Calculated properties

compound, case, method, remark, migration energy of the Bi–vacancy pair on Rh sites along [-101] [eV], migration energy of the Bi–vacancy pair on Rh sites along [1-21] [eV]
diffusive transport of bismuth along the Rh(111)/TiN(111) coincidence interface (TiN terminated by Ti), "16:13 coincidence cell, rotation angle 13.9°, TiN strained by -0.4% and -0.4%", DFT-r2SCAN, this method missed its lab check; an idealized interface, 1.98, 1.98